First-principles data

non-crystalline In–Ga–Zn oxide with [In]:[Ga]:[Zn] = 1:4:1, Ga atom (bonded to 4 O; 3.33 Å from the defect) at an O vacancy holding two H (charge 0; as two H on metals; the missing O was bonded to 3 Ga and 1 Zn; nearest metals Ga at 1.7 Å, Ga at 2.0 Å, Ga at 2.4 Å, Zn at 2.7 Å and Ga at 3.5 Å) by LAK on r²SCAN geometries (remark: such values missed their lab check; a learned potential made the glass) -> ⁷¹Ga quadrupole coupling constant (C_Q) 10.8 MHz
single Mn adatom at a triangular-microfacet step edge (B step) on the (111) face of Ir by r²SCAN+rVV10 -> distance to the nearest Ir atom at the step's foot 2.55 Å, Bader charge at the step's foot 0.88 e, absolute value of the Hirshfeld magnetic moment at the step's foot 4.33 Bohr magnetons
α-AlF3(11-20), ligand transfer F* + SiCl4 → Cl* + SiFCl3, which hands Cl to a top Al atom (originally bonded to 5 F), 1.39 nm² cell by RPBE//r²SCAN+rVV10 (remark: not checked against measurements) -> adsorption energy before reaction (negative if bound) 0.39 eV, overall reaction energy, separated reactants to separated products -0.09 eV, energy of the adsorbed products relative to the separated reactants, before desorption 0.47 eV, energy to desorb the gaseous product -0.56 eV
HCOOH* → COOH* + H* on Mo(110) precovered with 1.7 C<sub>6</sub>H<sub>6</sub>/nm², cell cross-section 1.75 nm^2 by harmonic transition-state theory on r²SCAN+rVV10//rev-vdW-DF2 (remark: the same calculation in rev-vdW-DF2 missed its lab check on clean surfaces' barriers; the barrier may be too high, as the path starts above the reactants' lowest state) -> log10 k<sub>f</sub>(200 °C) in s⁻¹ 11.0, log10 k<sub>f</sub>(300 °C) in s⁻¹ 11.4, log10 k<sub>f</sub>(400 °C) in s⁻¹ 11.8, log10 k<sub>b</sub> (s⁻¹ per site, unit coverages) at 300 °C 5.0
Ge(111) with a single bromine atom chemisorbed on each first-layer germanium atom, etch step (*Ge)2GeBr2 → the surface without it + GeBr2(g) (GeBr2 leaving; once the site has reacted with 1 HBr), supercell cross-section 1.25 nm² by RPBE//r²SCAN+rVV10 (remark: not checked against measurements; includes the relief of any strain from the step before; includes the strain of a crowded layer) -> reaction energy to the adsorbed products, before desorption -1.79 eV
gallium zinc oxide (amorphous, 5 Ga per 1 Zn), O atom (bonded to 2 Ga and 1 Zn at 1.79 to 1.97 Å) (the higher in coupling of 2 such), defect-free, melt-quenched sample 3 by LAK on r²SCAN geometries (remark: such values missed their lab check; a learned potential made the glass) -> ¹⁷O quadrupole coupling constant (C_Q) 5.27 MHz
SiH<sub>3</sub>SiH<sub>2</sub> on EtCp-precovered (1.9 nm⁻²) Ni/Si-terminated NiSi(111), cell cross-section 1.54 nm^2 by r²SCAN+rVV10//rev-vdW-DF2 (remark: the same calculation in rev-vdW-DF2 missed its lab check on clean surfaces; the clean surface's cell may differ in width) -> adsorption energy penalty vs. the clean surface (positive = weaker binding) 0.00 eV
monoclinic hafnia (P2<sub>1</sub>/c), defect pair of a titanium-on-hafnium substitution and a magnesium-on-hafnium substitution (Ti<sub>Hf</sub>–Mg<sub>Hf</sub>), global-minimum configuration found for each charge state by hybrid DFT (HSE06) (remark: the pair may not be bound; the supercell may bias an open shell's anisotropy; not checked against measurements) -> dΔE_f/dε for (001) in-plane biaxial strain (positive in tension), q = -3, ε<sub>F</sub> = 0 at the VBM -72 meV/%, rate of change of formation energy with axial tensile strain, stress applied along [100] only, charge -3, electron chemical potential at the valence band maximum -120 meV/%
Si vacancy with 4 added H near the amorphous SiO<sub>2</sub>/amorphous InGaZnO<sub>4</sub> interface, z = 1.8 Å into amorphous SiO<sub>2</sub>, with z = 0 at interface 1 by hybrid DFT (HSE06) (remark: one site in one model) -> total spin magnetization in charge state +2 0.00 Bohr magnetons
a free-standing (100) film of 6 cation layers cut from polar orthorhombic (Pca21) ZrO2, polar axis c, with 1 × (O replaced by 2 Cl) on each face per 26 Å² cell by PBEsol on r²SCAN+rVV10 geometries (remark: not checked against measurements; the bare film is only metastable) -> substitution energy per O replaced with 2 Cl, relative to the clean slab, with HCl as reactant and H<sub>2</sub>O as by-product (negative if exothermic) -0.922 eV
gas-phase reaction between WOF<sub>4</sub> and H<sub>2</sub>S yielding the addition product W(OH)(SH)F<sub>4</sub> by ωB97M-V//ωB97X-D3(BJ) (remark: not checked against measurements) -> H(products) − H(reactants) at 298 K 34.6 kJ/mol, ΔG<sub>rxn</sub> (100 °C, 1 bar) 86.4 kJ/mol, ΔG<sub>rxn</sub> (200 °C, 1 bar) 100.3 kJ/mol, ΔG<sub>rxn</sub> (300 °C, 1 bar) 113.9 kJ/mol, ΔG<sub>rxn</sub> (400 °C, 1 bar) 127.3 kJ/mol
the first transition state in the aqueous cleavage of the Si-O bond of Si(OH)2F-OSiH3 (a cluster model of SiO2) by water, 1 further explicit water, in pure water, associative path; at this point: Si-O forms by ωB97M-V/SMD//B3LYP-D4 -> Wiberg bond index (WBI) for the Si-O bond to the departing group 0.72, intrinsic atomic orbital (IAO) charge on the Si center 1.97 e, IAO charge on the leaving O -1.02 e, bond order (Wiberg) of the nascent Si–O bond 0.18
gaseous Si(NMe2)4, name: tetrakis(dimethylamino)silane by binary-encounter-Bethe (BEB) theory on G0W0 levels//ωB97X-D3(BJ) (remark: this method missed its lab check) -> total electron ionization (EI) cross-section maximum 38.3 Å²
(101) face of alpha-cristobalite SiO<sub>2</sub> with 2.4 O-bound trimethylsilyl groups and 2.4 OH groups per square nanometre, C atom (in a molecule with no bond to the surface; bonded to 3 H and C; one of 2 alike) of intact adsorbed 3-hexyne, at a coverage of 0.61/nm² by HSE06 ΔSCF on r²SCAN+rVV10 geometries (remark: its lab check passed, but had no case like this; one of several forms of this termination; at best metastable, as a reacted form is lower) -> C 1s binding energy (referenced to the vacuum level of the adsorbate-free surface, calibrated to one measured line) 289.51 eV
rhombohedral yttrium oxyfluoride (R-3m), gold-on-yttrium substitution (Au<sub>Y</sub>) by hybrid DFT (HSE06) (remark: spin-orbit coupling matters here, and is left out; less sure for a partly filled d or f shell; a charge may not be stable; the host's gap may be too narrow) -> ε(1-/0) − E<sub>v</sub> 2.89 eV, E<sub>c</sub> − ε(1-/0) 3.75 eV, ε(2-/1-) − E<sub>v</sub> 3.11 eV, E<sub>c</sub> − ε(2-/1-) 3.53 eV
indium zinc oxide (amorphous, 1 In per 1 Zn), O atom (bonded to 4 Zn; 3.24 Å from the defect) at an O vacancy holding one H (charge +1; as H on metal; the missing O was bonded to 1 In and 3 Zn; nearest metals In at 1.8 Å, Zn at 2.1 Å, Zn at 2.3 Å, Zn at 3.1 Å and Zn at 3.3 Å) by DFT (r2SCAN) (remark: such values missed their lab check; a learned potential made the glass; includes a lasting rearrangement of the glass) -> ¹⁷O quadrupole coupling constant (C_Q) 2.15 MHz, EFG asymmetry parameter η 0.59